First-principles data

Ba4ZrO6(11-20) surface [R-3c], terminated by 2 Ba, with 2 O beneath | r²SCAN | vertical relaxation of surface barium (negative towards the centre of the slab): -0.21 angstrom